| crystal | case | theory | remark | solution energy (taking up monoclinic TaON and giving off monoclinic HfO2) [eV per Ta] |
|---|---|---|---|---|
| a free-standing (001) film of 6 cation layers cut from polar orthorhombic (Pca21) HfO2 | polar axis c, 1×2 cell, with 2 × (OH⁻ added on the positive face and H⁺ added on the negative face), doped with 1 Ta for Hf and 1 N for O per 52 Å² cell, dopants in the outermost cation layer at the polarization's positive face | PBEsol on r2SCAN+rVV10 geometries | not checked against measurements; includes a lasting rearrangement of the host | -0.591 |